First-principles data

compound	space group	method	mean distance d_avg of the 12 nearest atoms from the Ga site [Å]
AgInGa2	C2/m	GGA-PBE	3.092